PBE (216 sites) gives the +1 charge state of ClV with tin atoms in one side and one back position in 3C-SiC strained by (0, +2, −2)% a zero-field splitting D of 850.9 MHz, a contact coupling a of ¹³C at C1 of 91.6 MHz and a dipolar coupling b of ¹³C at C1 of 18.7 MHz.
PBE (216 sites) predicts that the NV⁻ center in diamond under (+1, +1, +1)% strain has a zero-field splitting D of 2158 MHz and a dipolar coupling b of ¹³C at C1 of 26.4 MHz.